Computed values

Compound; Symmetry; Functional; Remark; Formation energy [eV/atom]
intermetallic TaNb2Co2Al7; Cm; WC; doubtful: it includes the strain energy of another functional's geometry; -0.2
SiH3Cl; Cmc21; rev-vdW-DF2; doubtful: it includes the strain energy of another functional's geometry; -0.4
molybdenum ruthenium telluride (Mo2RuTe4); P-1; PET-OMat-S (machine-learned potential); -; -0.3
intermetallic YZn3Al2; Cmmm; PBEsol; -; -0.3